Simulation summary

transition-state theory on ωB97M-V//r2SCAN+rVV10 predicts that the reaction O-H* + Ru(acac)2(CO)2 → O-Ru(acac)(CO)2* + Hacac (Ru(acac)2(CO)2 = bis(acetylacetonato)dicarbonylruthenium) at a full inhibitor layer of acetic acid (bound by AcOH + OH* → C2H3O2* + H2O; 3.4 per nm²) on non-crystalline SiO2 with 4.1 surface OH groups per square nanometer (1.45 nm² cell, gas at 10 Pa) (remark: not checked against measurements; crowded by its periodic images; from a constrained structure, not a true saddle; one patch of a glass that a learned potential made; other bonds change too; the slab has a lower form; with estimated vibrations) has a log10 of the site-normalised net rate (s⁻¹) at 150 °C, parallel reactions not considered of -16.9, a log10 of the site-normalised net rate (s⁻¹) at 250 °C, parallel reactions not considered of -14.5 and a log10 of the site-normalised net rate (s⁻¹) at 350 °C, parallel reactions not considered of -12.8.